Simulation summary

| Formula | System | Functional | Remark | Result |
|---|---|---|---|---|
| surface reaction AlH(CH3)2Cl* → Al(CH3)2Cl* + H* on the Al-terminated γ-TiAl(110) surface | - | optB88-vdW//rev-vdW-DF2 | the same calculation in rev-vdW-DF2 missed its lab check; a bond is so stretched that an adsorbate may be little more than its pieces; the saddle has no imaginary mode on a rigid slab | activation barrier from the adsorbed reactant 0.00 eV |
| a-SiO2 with an OH site density of 4.1 sites/nm² | reaction [CHO2]* + MoO2Cl2 → Cl* + [CHO2]MoO2Cl at a full inhibitor layer of HCOOH (bound by HCOOH + OH* → CHO2* + H2O; 4.1 per nm²), in-plane cell area 1.45 nm² | optB88-vdW//r2SCAN+rVV10 | not checked against measurements; one patch of a glass that a learned potential made; the slab has a lower form | reaction energy (from the separated reactants to the adsorbed products) -0.33 eV; reaction energy (from the separated reactants to the separated products) 0.43 eV |